- Ru2NiSc6 [Fmmm, #69]: DFT (r2SCAN) electric field gradient (EFG) V_zz at nickel nuclei 0.14 ×10²¹ V/m², nickel electric field gradient (EFG) asymmetry parameter 0.71, unsigned quadrupole coupling constant (QCC) of Ni 0.533 MHz, highest pure quadrupole resonance frequency of nickel 0.288 MHz, electric field gradient (EFG) V_zz at ruthenium nuclei 3.63 ×10²¹ V/m², ruthenium electric field gradient (EFG) asymmetry parameter 0.08